Compound & Symmetry & System & Functional & Remark & Result \\
\hline
intermetallic RhCu2In & I-4m2 & point defect Cu_Rh^{0}, 32-atom host supercell, chemical potentials taken from the elemental phases & DFT-PBEsol & - & formation energy 0.58 eV \\
intermetallic Nb2Mo3 & P4/mmm & - & DFT-HSE06 & doubtful: it includes the strain energy of another functional's geometry & formation energy from the elements -0.12 eV atom⁻¹ \\
MoSe3TaTe & Pmm2 & point defect Mo_Ta^{0} (next to 6 Se), 24-atom host supercell, chemical potentials taken from the elemental phases & optB86b-vdW & doubtful: it includes the strain energy of another functional's geometry & formation energy 0.47 eV \\
intermetallic CaGa2Sn & P4/mmm & - & DFT-PBEsol & - & volume per atom 21.6 Å³ per atom \\
vanadium zinc nitride (V2ZnN) & P63/mmc & (10-10)-oriented surface, film thickness 12.4 Å & HISS & - & electron work function 4.14 eV \\
ScAgCuIn & F-43m & (110) surface, 11.5 Å film & r²SCAN+D3(BJ) & - & calculated VBM–CBM gap 0.00 eV \\
MnSe4SiTl2 & I-42m & (100)-oriented surface, film thickness 7.9 Å & DFT-HSE06 & not the ground state & calculated VBM–CBM gap 1.29 eV \\
zirconium titanium nitride (ZrTiN) & C2/m & point defect V_N^{0}, cell size N_atoms = 36 & DFT-r2SCAN & - & mean outward relaxation of the nearest neighbours around the defect 0.065 Å; max. displacement of host atoms 0.111 Å \\
BeCd3Se2Te2 & Cmm2 & - & r²SCAN-L & - & formation energy from the elements -0.58 eV atom⁻¹ \\
Sr2ScO3F & P4/nmm & (100) surface, 6.0 Å film & SevenNet-0 (machine-learned potential) & - & surface energy per unit area 0.82 J/m2 \\
NbMo6 & R-3m & (0001) surface, 6.4 Å film & MACE-MPA-0 (machine-learned potential) & - & surface energy per unit area 3.37 J/m2 \\
In4Se3S & P2/m & sheet, 1 layer & r²SCAN+D3(BJ) & - & electron effective mass 0.21 m₀ \\
delafossite YCuO2 & R-3m & Hg substituting for Cu, 1 in 7 & r²SCAN+rVV10 & - & total magnetic moment per cell 1 μB; largest atomic spin magnetic moment 0.197 μB \\
Mo2Nb2S3Se5 & Cm & point defect P_Se (site 1 of 5), sublattice concentration 1/15 & r²SCAN+rVV10 & - & energy of substitution 1.45 eV \\
YAuO & P4/nmm & (100) surface, 3.8 Å film & DFT-r2SCAN & - & calculated minimum vertical band gap 2.647 eV \\
BaCF & C2/m & point defect N_C, sublattice concentration 1/8 & PBEsol+D3(BJ) & doubtful: it includes the strain energy of another functional's geometry & energy of substitution -1.83 eV \\
silver zinc gallium selenide (AgZnGaSe3) & Cm & point defect Se_Ag^{0}, cell size N_atoms = 36 & DFT-HSE06 & - & calculated largest gap near E_F 0.459 eV; calculated ε(lowest unoccupied) − ε(highest occupied) 0.000 eV \\
intermetallic VZnCd2Ga3 & C2/m & - & PET-MAD-S 1.6 (machine-learned potential) & - & shear modulus (VRH average) 41.34 GPa; aggregate Young's modulus Y (VRH) 106.5 GPa; maximum phonon frequency at Γ (simulation cell) 248.7 cm⁻¹; ν (Hill average) 0.288; longitudinal sound speed in the polycrystalline material 4.352 km s⁻¹; shear sound speed (polycrystalline) 2.374 km s⁻¹ \\
intermetallic CaAg2Zn2 & I4/mmm & - & PET-MAD-S 1.6 (machine-learned potential) & - & elastic stiffness constant C44 24.64 GPa; ν (Hill average) 0.395; longitudinal sound speed in the polycrystalline material 3.415 km s⁻¹; shear sound speed (polycrystalline) 1.423 km s⁻¹; θ_D from the mean sound velocity 176.6 K \\
copper aluminum phosphide (Cu5AlP) & P4/mmm & point defect H_i^{0}, 28-atom host supercell, chemical potentials taken from the elemental phases & DFT-HSE06 & doubtful: it includes the strain energy of another functional's geometry & formation energy 0.40 eV \\
scandium tin oxide (Sc3SnO) & Pm-3m & - & DFT-PBEsol & - & density of states within about 0.4 eV of the Fermi energy 0.939 states/eV per atom \\
GeIn2N4Zn & I-42m & (100)-oriented surface, film thickness 7.1 Å & DFT (LDA) & - & electron work function 6.05 eV \\
intermetallic Ta3W2Mo2 & P-1 & - & PET-MAD-S 1.6 (machine-learned potential) & - & formation energy from the elements -0.07 eV atom⁻¹ \\
HfNiAl & P-62m & Fe substituting for Ni (6-fold site), 1 in 9 & MACE-MPA-0 (machine-learned potential) & - & energy of substitution 1.01 eV \\